Relaxed structures from a DFT study of interstitial F in a stack of monoclinic HfO2(010) between TiN(001) electrodes with 3.7 more O per nm²

They can include metastable forms and reference structures, such as a clean host or a free molecule. Learned potentials proposed many of the starting structures, and made any amorphous part.

A periodic cell (FHf56N60O120Ti60), relaxed in r2SCAN:
297
Lattice="10.59 0 0 3.6134 10.0883 0 -0.6001 1.0899 30.2853" pbc="T T T"
N 8.746 0.359 0
N 11.118 2.063 0.017
N 11.782 6.231 0.043
N 3.515 7.981 0.04
N 5.912 9.664 0.027
N 4.674 1.214 0.052
N 7.01 2.904 0.081
N 9.38 4.553 0.082
N 5.299 5.447 0.128
N 7.654 7.099 0.073
N 10.005 8.765 0.117
Ti 8.755 0.355 2.13
N 6.713 0.795 2.1
Ti 4.674 1.205 2.138
N 2.601 1.651 2.06
Ti 11.113 2.054 2.062
N 9.062 2.474 2.072
N 4.976 3.324 2.078
Ti 2.921 3.77 2.081
N 11.45 4.166 2.088
N 7.339 5.007 2.128
N 3.237 5.879 2.079
Ti 11.769 6.274 2.142
N 9.702 6.672 2.098
N 5.599 7.545 2.089
Ti 3.533 7.976 2.137
N 12.056 8.359 2.088
N 7.963 9.203 2.117
Ti 5.901 9.634 2.113
N 3.834 10.039 2.056
Ti 7.018 2.915 2.155
Ti 9.375 4.567 2.15
Ti 5.306 5.449 2.167
Ti 7.649 7.109 2.17
Ti 10.004 8.774 2.168
N 10.995 1.932 4.025
N 3.046 3.891 4.04
Ti 2.613 1.564 4.08
N 8.749 0.371 4.25
Ti 9.089 2.473 4.209
Ti 4.956 3.321 4.218
Ti 11.449 4.23 4.172
Ti 5.598 7.568 4.206
N 3.536 7.964 4.243
Ti 12.061 8.357 4.218
N 5.899 9.643 4.248
Ti 6.696 0.803 4.265
N 4.637 1.232 4.265
N 7.024 2.9 4.258
N 9.412 4.569 4.264
Ti 7.35 4.986 4.298
N 5.301 5.444 4.253
Ti 3.237 5.89 4.26
N 11.759 6.258 4.257
Ti 9.707 6.664 4.252
N 7.65 7.105 4.255
N 10.01 8.785 4.265
Ti 7.953 9.229 4.286
Ti 3.834 10.04 4.268
F 1.752 2.857 5.366
Ti 5.302 5.441 6.345
Ti 7.634 7.09 6.338
Ti 8.759 0.366 6.382
N 6.708 0.798 6.428
Ti 4.655 1.224 6.392
N 9.106 2.472 6.446
Ti 7.03 2.886 6.372
N 4.942 3.33 6.402
Ti 9.398 4.576 6.382
N 7.344 4.984 6.434
N 3.228 5.873 6.424
Ti 11.741 6.331 6.382
N 9.691 6.689 6.42
N 5.596 7.523 6.393
Ti 3.535 7.964 6.367
N 12.064 8.383 6.418
Ti 10.02 8.79 6.362
N 7.971 9.2 6.426
Ti 5.916 9.585 6.397
N 3.848 10.067 6.431
Ti 2.966 3.883 6.493
Ti 11.067 2 6.559
N 11.382 4.353 6.624
N 2.69 1.434 6.667
N 2.937 3.8 8.425
N 7.634 7.086 8.394
N 3.545 7.977 8.446
N 8.768 0.37 8.464
N 4.68 1.21 8.487
N 0.551 2.068 8.511
N 7.025 2.866 8.456
N 9.39 4.568 8.512
N 5.283 5.434 8.464
N 11.722 6.353 8.507
N 10.008 8.773 8.489
N 5.923 9.575 8.504
Ti 6.747 0.844 8.581
Ti 2.636 1.526 8.609
Ti 11.452 4.321 8.632
Ti 7.307 4.915 8.581
Ti 3.271 5.989 8.583
Ti 9.63 6.65 8.587
Ti 7.993 9.223 8.57
Ti 3.816 9.944 8.596
Ti 9.138 2.498 8.727
Ti 4.891 3.353 8.671
Ti 5.719 7.502 8.69
Ti 11.953 8.371 8.758
O 4.789 3.273 10.472
O 7.292 4.499 10.509
O 3.218 6.388 10.497
O 9.249 6.649 10.485
O 5.818 7.548 10.499
O 8.178 9.327 10.546
O 7.003 0.939 10.587
O 2.353 1.49 10.608
O 9.423 2.266 10.615
O 1.253 4.264 10.575
O 11.709 8.564 10.641
O 3.598 9.835 10.584
Hf 0.763 2.488 11.466
Hf 6.387 2.731 11.457
Hf 4.21 8.032 11.502
Hf 9.771 8.353 11.483
Hf 12.414 10.466 11.658
Hf 7.105 10.469 11.914
Hf 2.556 5.258 12.021
Hf 8.062 5.621 11.982
O 5.059 1.501 12.568
O 10.265 1.432 12.818
O 4.112 6.54 12.841
O 5.639 9.16 12.8
O 9.532 6.814 12.871
O 7.662 1.71 13.02
O 1.132 3.925 13.028
O 6.52 4.1 12.991
O 9.087 4.283 13.039
O 2.965 9.044 12.988
O 10.976 9.273 12.958
O 3.754 4.083 13.116
O 8.335 9.149 13.08
O 2.313 1.575 13.177
O 12.141 6.511 13.196
O 6.84 6.603 13.201
Hf 5.234 5.387 14.031
Hf 10.543 5.44 14.042
Hf 9.718 10.52 14.046
Hf 4.404 10.407 14.056
Hf 2.564 3.148 14.53
Hf 7.911 3.224 14.463
Hf 7.054 8.182 14.478
Hf 12.323 8.205 14.463
O 6.228 2.117 15.171
O 5.385 7.106 15.214
O 0.924 2.013 15.269
O 10.705 7.115 15.255
O 3.169 9.55 15.524
O 5.846 9.572 15.533
O 8.498 9.598 15.546
O 1.371 4.541 15.582
O 4.038 4.527 15.582
O 9.334 4.533 15.553
O 6.69 4.558 15.587
O 11.126 9.611 15.552
O 3.59 2.035 15.87
O 8.843 2.061 15.861
O 2.72 7.096 15.866
O 8.023 7.115 15.878
Hf 10.534 3.135 16.625
Hf 5.256 3.153 16.631
Hf 4.4 8.167 16.615
Hf 9.705 8.204 16.622
Hf 7.108 10.449 17.049
Hf 2.643 5.415 17.059
Hf 7.945 5.42 17.068
Hf 12.389 10.466 17.056
O 5.189 1.437 17.76
O 10.456 1.44 17.778
O 4.335 6.483 17.773
O 9.633 6.492 17.772
O 1.211 4.025 18.099
O 6.509 4.032 18.107
O 5.667 9.071 18.075
O 10.965 9.082 18.088
O 3.86 4.018 18.169
O 9.149 4.027 18.17
O 3.015 9.066 18.154
O 8.314 9.068 18.162
O 2.539 1.438 18.487
O 7.829 1.451 18.495
O 6.988 6.488 18.496
O 12.286 6.484 18.498
Hf 5.286 5.41 19.21
Hf 10.581 5.414 19.205
Hf 4.448 10.452 19.195
Hf 9.745 10.463 19.208
Hf 2.585 3.146 19.633
Hf 7.882 3.158 19.646
Hf 7.043 8.2 19.631
Hf 12.339 8.195 19.636
O 0.887 2.071 20.344
O 5.341 7.122 20.342
O 10.633 7.126 20.339
O 6.177 2.083 20.352
O 1.364 4.527 20.749
O 4.015 4.541 20.675
O 9.314 4.543 20.683
O 3.179 9.582 20.667
O 5.82 9.578 20.731
O 8.469 9.591 20.668
O 11.119 9.585 20.74
O 6.661 4.539 20.763
O 3.529 2.082 21.076
O 8.85 2.081 21.059
O 2.697 7.115 21.064
O 7.993 7.127 21.064
Hf 10.53 3.145 21.785
Hf 5.221 3.16 21.792
Hf 4.383 8.188 21.773
Hf 9.684 8.195 21.781
Hf 2.624 5.404 22.219
Hf 7.927 5.444 22.226
Hf 7.073 10.457 22.21
Hf 12.384 10.476 22.216
O -0.13 1.461 22.976
O 5.125 1.487 22.974
O 4.306 6.492 22.962
O 9.607 6.514 22.97
O 5.639 9.051 23.25
O 1.202 4 23.285
O 3.831 4.01 23.292
O 6.482 4.036 23.305
O 9.16 4.06 23.314
O 2.993 9.076 23.281
O 8.291 9.082 23.255
O 10.956 9.071 23.259
O 7.789 1.512 23.569
O 1.62 6.497 23.577
O 6.944 6.503 23.626
O 2.485 1.408 23.662
Hf 9.769 10.464 24.311
Hf 5.275 5.42 24.365
Hf 10.596 5.405 24.374
Hf 4.419 10.387 24.373
Hf 2.61 3.088 24.799
Hf 7.927 3.206 24.788
Hf 7.095 8.226 24.809
Hf 12.373 8.166 24.797
O 5.489 7.006 25.631
O 10.768 7.105 25.634
O 6.418 1.939 25.683
O 8.579 9.528 25.718
O 1.051 1.815 25.813
O 3.991 4.452 25.76
O 9.359 4.567 25.848
O 3.244 9.318 25.788
O 5.812 9.518 25.844
O 11.203 9.688 25.819
O 1.348 4.343 25.878
O 9.044 2.086 26.013
O 6.687 4.449 26.032
O 2.78 6.781 25.971
O 8.212 7.074 26.004
O 3.654 2.011 26.267
Hf 4.258 7.976 26.842
Hf 9.778 8.366 26.816
Hf 5.219 3.128 26.921
Hf 10.501 3.148 27.176
Hf 8.134 5.585 27.343
Hf 7.954 1.052 27.388
Hf 2.529 5.238 27.382
Hf 5.914 10.879 27.394
O 9.912 1.251 28.198
O 1.738 2.639 28.21
O 8.684 3.738 28.231
O 11.153 5.071 28.18
O 6.327 2.013 28.26
O 4.171 4.293 28.283
O 6.52 6.038 28.343
O 3.064 6.973 28.337
O 9.104 7.251 28.343
O 5.032 9.089 28.31
O 11.083 9.361 28.273
O 7.531 10.324 28.34
Ti 10.927 5.283 30.082
Ti 7.465 10.281 30.143
Ti 3.148 11.128 30.099
Ti 6.128 1.923 30.246
Ti 1.978 2.677 30.232
Ti 8.494 3.631 30.205
Ti 4.359 4.372 30.232
Ti 6.629 6.122 30.15
Ti 2.689 6.999 30.211
Ti 9.065 7.68 30.239
Ti 5.029 8.72 30.239
Ti 11.409 9.385 30.227
N 2.329 4.877 30.274

A periodic cell (FHf56N60O120Ti60), relaxed in r2SCAN:
297
Lattice="10.59 0 0 3.6134 10.0883 0 -0.6001 1.0899 30.2853" pbc="T T T"
N 11.113 2.07 0.037
N 6.971 2.906 0.043
N 2.889 3.773 0.012
N 9.354 4.556 0.048
N 3.49 7.979 0.035
N 5.872 9.678 0.038
N 4.645 1.22 0.07
N 5.266 5.45 0.12
N 11.756 6.225 0.051
N 7.623 7.105 0.062
N 9.978 8.769 0.097
N 9.044 2.477 2.039
Ti 8.739 0.367 2.104
N 6.682 0.801 2.082
Ti 4.635 1.206 2.137
N 2.572 1.653 2.073
Ti 11.102 2.072 2.103
Ti 6.99 2.92 2.13
N 4.927 3.328 2.078
Ti 2.867 3.761 2.13
N 11.417 4.164 2.081
Ti 9.357 4.571 2.121
N 7.299 5.01 2.107
N 3.197 5.862 2.085
Ti 11.731 6.241 2.144
N 9.671 6.672 2.084
N 5.56 7.552 2.068
Ti 3.496 7.968 2.132
N 12.034 8.352 2.067
N 7.925 9.211 2.102
Ti 5.876 9.654 2.123
N 3.814 10.055 2.065
Ti 5.252 5.444 2.155
Ti 7.615 7.107 2.154
Ti 9.976 8.785 2.152
Ti 9.049 2.489 4.032
N 8.736 0.391 4.226
N 4.622 1.229 4.217
Ti 2.554 1.656 4.194
Ti 4.929 3.333 4.184
N 2.871 3.752 4.223
N 5.245 5.433 4.233
Ti 3.184 5.854 4.234
N 11.721 6.259 4.241
Ti 9.669 6.667 4.199
N 7.611 7.11 4.223
Ti 5.552 7.542 4.185
N 3.497 7.955 4.216
Ti 12.028 8.362 4.172
N 9.977 8.784 4.228
Ti 7.933 9.22 4.249
N 5.868 9.638 4.21
Ti 6.706 0.824 4.256
N 11.084 2.068 4.253
N 6.999 2.908 4.251
Ti 11.398 4.148 4.261
N 9.35 4.57 4.296
Ti 7.305 4.987 4.253
Ti 3.799 10.066 4.256
F 9.039 2.398 6.201
Ti 4.569 1.227 6.302
Ti 2.894 3.768 6.314
Ti 5.221 5.466 6.301
Ti 7.578 7.115 6.29
Ti 3.515 7.951 6.304
Ti 9.954 8.755 6.298
Ti 5.864 9.615 6.296
Ti 12.35 10.258 6.313
N 6.705 0.832 6.359
N 2.576 1.638 6.378
Ti 0.675 2.017 6.394
Ti 6.82 2.992 6.352
N 4.916 3.342 6.365
N 11.422 4.157 6.375
Ti 9.382 4.737 6.446
N 7.271 5.009 6.387
N 3.171 5.866 6.386
Ti 11.726 6.295 6.353
N 9.653 6.717 6.367
N 5.544 7.539 6.351
N 12.027 8.348 6.378
N 7.928 9.227 6.377
N 3.809 10.052 6.371
N 8.753 0.363 8.348
N 7.021 2.912 8.344
N 9.669 3.794 8.313
Ti 6.663 0.827 8.383
N 4.625 1.235 8.423
N 2.896 3.731 8.384
N 5.174 5.47 8.438
N 7.559 7.157 8.357
N 3.485 7.973 8.389
N 9.978 8.838 8.421
N 5.885 9.629 8.419
N 0.588 1.927 8.47
N 9.069 4.97 8.458
Ti 3.225 5.998 8.544
N 11.667 6.305 8.464
Ti 7.951 9.271 8.5
Ti 3.822 9.972 8.5
Ti 2.574 1.547 8.576
Ti 4.832 3.307 8.633
Ti 11.595 4.162 8.637
Ti 7.105 5.008 8.612
Ti 9.565 6.819 8.564
Ti 5.633 7.558 8.614
Ti 11.955 8.369 8.746
Ti 8.961 2.17 9.099
O 7.322 1.239 10.435
O 4.791 3.272 10.447
O 5.804 7.639 10.434
O 7.294 4.486 10.507
O 3.188 6.432 10.491
O 9.194 6.697 10.501
O 8.258 9.387 10.521
O 2.414 1.454 10.574
O 1.321 4.217 10.579
O 11.624 8.639 10.611
O 3.553 9.789 10.565
O 9.614 2.267 10.814
Hf 6.362 2.746 11.477
Hf 4.224 8.041 11.485
Hf 9.764 8.331 11.524
Hf 0.915 2.47 11.59
Hf 12.482 10.471 11.757
Hf 7.137 10.425 11.892
Hf 2.611 5.272 12.025
Hf 8.102 5.593 11.995
O 5.111 1.45 12.539
O 4.171 6.516 12.814
O 5.677 9.159 12.81
O 10.331 1.404 12.912
O 9.573 6.779 12.895
O 7.689 1.703 13.044
O 6.57 4.104 13
O 3.008 9.019 13.019
O 11.011 9.277 12.972
O 1.197 3.944 13.064
O 3.807 4.069 13.117
O 9.136 4.264 13.061
O 8.367 9.122 13.084
O 2.352 1.591 13.152
O 12.186 6.51 13.212
O 6.882 6.597 13.195
Hf 5.274 5.381 14.038
Hf 10.585 5.429 14.069
Hf 4.469 10.374 14.107
Hf 9.756 10.508 14.071
Hf 7.957 3.212 14.481
Hf 7.097 8.162 14.493
Hf 12.362 8.19 14.491
Hf 2.621 3.153 14.556
O 6.265 2.11 15.179
O 5.416 7.1 15.214
O 0.999 1.997 15.301
O 10.743 7.106 15.276
O 1.416 4.53 15.604
O 4.077 4.518 15.589
O 6.73 4.549 15.597
O 9.379 4.521 15.573
O 3.213 9.535 15.55
O 5.901 9.552 15.555
O 8.538 9.58 15.552
O 11.164 9.604 15.566
O 3.646 2.016 15.867
O 8.89 2.046 15.87
O 2.759 7.082 15.882
O 8.061 7.097 15.888
Hf 5.295 3.145 16.645
Hf 10.577 3.119 16.644
Hf 4.438 8.149 16.642
Hf 9.739 8.193 16.644
Hf 2.675 5.404 17.085
Hf 7.981 5.406 17.087
Hf 7.146 10.444 17.07
Hf 12.424 10.457 17.078
O 5.225 1.428 17.772
O 10.487 1.428 17.796
O 4.37 6.468 17.787
O 9.663 6.483 17.789
O 1.242 4.016 18.115
O 6.543 4.023 18.117
O 5.699 9.063 18.09
O 10.997 9.074 18.101
O 3.893 4.004 18.177
O 9.184 4.015 18.183
O 3.048 9.052 18.168
O 8.345 9.058 18.172
O 2.568 1.432 18.494
O 7.859 1.443 18.505
O 1.725 6.476 18.511
O 7.017 6.479 18.505
Hf 5.32 5.397 19.231
Hf 10.611 5.404 19.226
Hf 4.479 10.44 19.217
Hf 9.776 10.454 19.228
Hf 2.613 3.137 19.65
Hf 7.071 8.19 19.646
Hf 7.912 3.149 19.662
Hf 12.366 8.188 19.655
O 0.917 2.062 20.358
O 6.205 2.075 20.363
O 5.369 7.112 20.354
O 10.66 7.118 20.354
O 4.039 4.53 20.683
O 9.339 4.535 20.695
O 3.205 9.572 20.679
O 5.846 9.568 20.741
O 8.494 9.582 20.677
O 1.389 4.518 20.759
O 6.687 4.53 20.77
O 11.144 9.577 20.75
O 3.555 2.069 21.083
O 8.877 2.07 21.066
O 2.723 7.104 21.073
O 8.018 7.116 21.072
Hf 5.24 3.15 21.807
Hf 10.551 3.135 21.8
Hf 4.405 8.177 21.789
Hf 9.705 8.187 21.798
Hf 2.642 5.398 22.237
Hf 7.945 5.437 22.243
Hf 7.092 10.448 22.228
Hf 12.402 10.471 22.234
O -0.114 1.453 22.987
O 5.14 1.479 22.982
O 4.321 6.483 22.972
O 9.621 6.507 22.981
O 1.216 3.996 23.292
O 3.846 3.998 23.297
O 6.498 4.031 23.308
O 9.175 4.051 23.323
O 5.657 9.044 23.259
O 3.011 9.067 23.29
O 8.309 9.072 23.265
O 10.974 9.067 23.268
O 7.8 1.51 23.573
O 1.63 6.493 23.581
O 6.957 6.497 23.632
O 2.498 1.402 23.668
Hf 9.785 10.461 24.327
Hf 5.292 5.409 24.381
Hf 10.606 5.397 24.389
Hf 4.434 10.375 24.386
Hf 2.614 3.082 24.809
Hf 7.93 3.205 24.802
Hf 7.108 8.215 24.827
Hf 12.383 8.162 24.806
O 5.493 7.006 25.632
O 10.779 7.1 25.639
O 6.413 1.945 25.683
O 8.588 9.524 25.727
O 1.051 1.812 25.814
O 3.988 4.453 25.76
O 3.259 9.305 25.797
O 11.217 9.69 25.827
O 1.344 4.339 25.88
O 9.355 4.564 25.853
O 5.826 9.517 25.854
O 9.044 2.071 26.014
O 6.682 4.451 26.032
O 2.785 6.771 25.973
O 8.221 7.06 26.014
O 3.647 2.015 26.279
Hf 9.789 8.363 26.82
Hf 5.211 3.137 26.927
Hf 4.256 7.955 26.854
Hf 10.482 3.149 27.183
Hf 7.961 1.065 27.415
Hf 2.512 5.233 27.393
Hf 8.149 5.582 27.383
Hf 5.89 10.883 27.401
O 9.925 1.252 28.205
O 1.729 2.657 28.217
O 8.671 3.709 28.218
O 11.125 5.075 28.18
O 6.301 2 28.255
O 4.145 4.291 28.289
O 6.507 6.05 28.327
O 3.033 6.967 28.342
O 9.097 7.268 28.344
O 5.011 9.094 28.314
O 11.084 9.362 28.272
O 7.5 10.341 28.349
Ti 10.901 5.274 30.084
Ti 6.597 6.116 30.143
Ti 3.143 11.12 30.114
Ti 6.109 1.934 30.224
Ti 1.925 2.704 30.227
Ti 4.333 4.371 30.249
Ti 2.649 6.995 30.228
Ti 9.034 7.674 30.247
Ti 4.995 8.706 30.226
Ti 11.383 9.395 30.223
Ti 7.44 10.282 30.153
N 8.121 1.438 30.266
Ti 8.474 3.627 30.257

A periodic cell (FHf56N60O120Ti60), relaxed in r2SCAN:
297
Lattice="10.59 0 0 3.6134 10.0883 0 -0.6001 1.0899 30.2853" pbc="T T T"
N 4.664 1.216 0.017
N 7.037 2.898 0.024
N 2.938 3.762 0.036
N 5.927 9.664 0.03
N 11.143 2.072 0.091
N 9.399 4.547 0.099
N 5.305 5.44 0.137
N 11.799 6.204 0.081
N 7.662 7.096 0.077
N 3.534 7.957 0.067
N 10.017 8.73 0.08
N 6.728 0.784 2.041
Ti 8.788 0.353 2.088
Ti 4.658 1.186 2.081
N 2.599 1.64 2.075
Ti 11.145 2.063 2.122
N 9.106 2.465 2.073
Ti 7.04 2.934 2.083
N 4.98 3.312 2.095
Ti 2.913 3.734 2.149
N 11.469 4.153 2.109
N 7.353 5.016 2.112
N 3.242 5.846 2.114
N 9.721 6.654 2.106
N 5.6 7.536 2.096
N 12.079 8.336 2.089
Ti 10.013 8.739 2.132
N 7.967 9.182 2.099
Ti 5.907 9.634 2.143
N 3.856 10.042 2.083
Ti 9.424 4.567 2.165
Ti 5.305 5.439 2.177
Ti 11.781 6.232 2.178
Ti 7.655 7.102 2.167
Ti 3.55 7.952 2.164
Ti 6.767 0.708 4.032
N 7.191 3.024 4.028
N 4.521 1.109 4.052
Ti 2.597 1.635 4.243
Ti 9.098 2.461 4.233
Ti 4.961 3.341 4.191
Ti 5.6 7.518 4.23
Ti 12.069 8.379 4.229
N 5.893 9.611 4.245
N 8.764 0.378 4.264
N 11.141 2.055 4.25
N 2.942 3.732 4.259
Ti 11.478 4.145 4.289
N 9.423 4.58 4.264
Ti 7.352 4.997 4.273
N 5.295 5.403 4.271
Ti 3.247 5.833 4.274
N 11.773 6.259 4.268
Ti 9.716 6.688 4.252
N 7.659 7.096 4.255
N 3.542 7.944 4.261
N 10.024 8.785 4.268
Ti 7.97 9.2 4.284
Ti 3.829 10.054 4.257
F 5.959 1.961 5.361
Ti 8.786 0.341 6.449
N 2.62 1.627 6.431
Ti 0.549 2.062 6.398
N 9.077 2.459 6.445
Ti 2.917 3.769 6.379
N 11.462 4.165 6.436
Ti 9.417 4.561 6.368
Ti 5.282 5.431 6.371
N 3.228 5.862 6.426
Ti 11.76 6.269 6.356
N 9.708 6.664 6.434
Ti 7.647 7.088 6.356
N 5.599 7.521 6.399
Ti 3.545 7.961 6.355
N 12.084 8.351 6.419
Ti 10.038 8.745 6.412
N 7.974 9.21 6.434
Ti 5.909 9.6 6.356
N 3.856 10.048 6.425
Ti 4.591 1.179 6.508
N 7.347 4.962 6.456
Ti 7.107 2.944 6.574
N 4.887 3.452 6.568
N 6.841 0.583 6.732
N 2.898 3.785 8.447
N 7.636 7.067 8.406
N 3.553 7.972 8.434
N 8.822 0.336 8.503
N 4.632 1.202 8.471
N 0.573 2.072 8.526
N 7.047 2.857 8.503
N 9.424 4.543 8.497
N 5.275 5.454 8.493
N 11.74 6.296 8.476
N 5.91 9.621 8.46
Ti 2.554 1.593 8.586
Ti 11.507 4.243 8.612
Ti 7.317 4.964 8.636
Ti 3.251 5.946 8.586
Ti 9.666 6.613 8.597
N 10.014 8.706 8.556
Ti 7.969 9.194 8.572
Ti 3.847 9.958 8.613
Ti 6.758 0.755 8.653
Ti 9.207 2.479 8.711
Ti 4.832 3.404 8.672
Ti 5.685 7.498 8.666
Ti 12.003 8.333 8.773
O 4.805 3.271 10.494
O 7.299 4.525 10.516
O 3.214 6.382 10.484
O 9.269 6.637 10.487
O 5.811 7.588 10.475
O 8.169 9.325 10.539
O 7.005 0.884 10.65
O 2.382 1.512 10.574
O 9.414 2.259 10.625
O 1.23 4.263 10.557
O 3.639 9.853 10.588
O 11.763 8.537 10.654
Hf 0.765 2.482 11.454
Hf 6.402 2.729 11.453
Hf 4.215 8.035 11.501
Hf 9.794 8.366 11.455
Hf 12.432 10.466 11.678
Hf 7.115 10.481 11.905
Hf 2.555 5.257 12.017
Hf 8.08 5.633 11.997
O 5.067 1.507 12.569
O 10.272 1.438 12.822
O 4.123 6.534 12.823
O 5.647 9.165 12.798
O 9.552 6.824 12.861
O 7.674 1.705 13.038
O 1.132 3.93 13.012
O 6.523 4.098 12.987
O 9.091 4.289 13.05
O 2.976 9.046 12.992
O 10.984 9.264 12.96
O 3.752 4.087 13.114
O 8.341 9.156 13.07
O 2.307 1.584 13.154
O 12.155 6.509 13.205
O 6.846 6.606 13.201
Hf 5.237 5.386 14.029
Hf 10.55 5.445 14.046
Hf 9.723 10.519 14.043
Hf 4.411 10.409 14.057
Hf 2.563 3.152 14.524
Hf 7.91 3.225 14.469
Hf 7.056 8.193 14.472
Hf 12.322 8.21 14.466
O 6.224 2.12 15.17
O 5.38 7.115 15.203
O 0.923 2.018 15.262
O 10.704 7.119 15.256
O 3.168 9.554 15.524
O 5.847 9.578 15.53
O 8.495 9.601 15.54
O 1.371 4.543 15.577
O 4.035 4.532 15.579
O 9.334 4.538 15.556
O 6.687 4.564 15.583
O 11.125 9.614 15.554
O 3.584 2.039 15.866
O 8.84 2.065 15.867
O 2.716 7.101 15.87
O 8.019 7.12 15.875
Hf 10.532 3.138 16.625
Hf 5.252 3.156 16.628
Hf 4.398 8.169 16.613
Hf 9.7 8.209 16.622
Hf 7.103 10.456 17.049
Hf 2.64 5.42 17.06
Hf 7.942 5.425 17.067
Hf 12.386 10.468 17.059
O 5.187 1.437 17.75
O 10.457 1.44 17.772
O 4.334 6.484 17.767
O 9.629 6.497 17.771
O 1.203 4.033 18.096
O 6.505 4.037 18.1
O 5.662 9.077 18.073
O 10.96 9.085 18.09
O 3.854 4.02 18.168
O 9.145 4.031 18.171
O 3.01 9.068 18.158
O 8.307 9.07 18.158
O 2.536 1.442 18.492
O 7.831 1.45 18.501
O 6.983 6.492 18.497
O 12.284 6.487 18.506
Hf 5.28 5.412 19.21
Hf 10.572 5.421 19.209
Hf 4.44 10.455 19.198
Hf 9.737 10.468 19.207
Hf 2.569 3.156 19.631
Hf 7.873 3.164 19.645
Hf 7.034 8.203 19.629
Hf 12.328 8.2 19.64
O 0.862 2.084 20.333
O 6.153 2.103 20.323
O 5.326 7.128 20.338
O 10.618 7.137 20.338
O 3.999 4.552 20.673
O 9.302 4.551 20.685
O 3.17 9.585 20.673
O 5.808 9.581 20.732
O 8.455 9.594 20.66
O 11.106 9.593 20.746
O 1.35 4.536 20.755
O 6.651 4.548 20.755
O 3.495 2.099 21.084
O 8.825 2.092 21.077
O 2.68 7.123 21.08
O 7.977 7.136 21.072
Hf 5.208 3.167 21.783
Hf 10.515 3.153 21.788
Hf 4.373 8.187 21.778
Hf 9.671 8.205 21.786
Hf 2.612 5.409 22.23
Hf 7.914 5.449 22.232
Hf 7.062 10.463 22.203
Hf 12.378 10.475 22.22
O 5.148 1.452 22.883
O -0.119 1.461 22.967
O 4.304 6.486 22.963
O 9.603 6.516 22.965
O 1.19 4.009 23.29
O 3.824 4.002 23.297
O 6.477 4.056 23.285
O 9.143 4.063 23.324
O 2.988 9.08 23.298
O 5.625 9.053 23.258
O 8.273 9.082 23.257
O 10.951 9.071 23.268
O 7.816 1.493 23.601
O 1.618 6.508 23.599
O 6.943 6.508 23.646
O 2.5 1.397 23.693
Hf 9.736 10.482 24.31
Hf 5.268 5.416 24.371
Hf 10.585 5.418 24.373
Hf 4.405 10.389 24.379
Hf 2.602 3.091 24.81
Hf 7.883 3.195 24.787
Hf 7.07 8.245 24.817
Hf 12.336 8.2 24.808
O 6.172 2.103 25.426
O 5.463 7.015 25.63
O 10.736 7.14 25.632
O 8.545 9.548 25.716
O 0.989 1.837 25.812
O 3.979 4.456 25.763
O 3.203 9.345 25.813
O 1.337 4.357 25.881
O 9.361 4.57 25.851
O 5.768 9.53 25.871
O 11.153 9.758 25.868
O 2.751 6.803 25.982
O 8.193 7.099 26.02
O 8.918 2.107 26.114
O 6.693 4.471 26.072
O 3.563 2.03 26.333
Hf 4.231 7.979 26.84
Hf 9.758 8.398 26.825
Hf 5.201 3.087 26.92
Hf 10.498 3.189 27.163
Hf 8.105 5.584 27.315
Hf 2.538 5.244 27.374
Hf 5.813 10.89 27.437
Hf 11.717 11.078 27.577
O 10.08 1.253 28.219
O 6.375 1.946 28.167
O 1.745 2.703 28.234
O 11.173 5.082 28.202
O 8.733 3.769 28.263
O 4.182 4.32 28.282
O 6.524 6.081 28.347
O 5.011 9.054 28.334
O 11.161 9.258 28.296
O 7.47 10.314 28.321
O 3.06 6.96 28.356
O 9.11 7.255 28.353
Ti 10.946 5.269 30.095
Ti 6.646 6.123 30.145
Ti 7.459 10.259 30.115
N 8.175 1.413 30.189
Ti 6.164 1.892 30.24
Ti 1.991 2.691 30.204
Ti 8.513 3.647 30.201
Ti 4.357 4.381 30.213
Ti 2.701 6.974 30.241
Ti 9.084 7.677 30.23
Ti 5.028 8.69 30.236
Ti 11.444 9.337 30.237
Ti 3.189 11.116 30.188
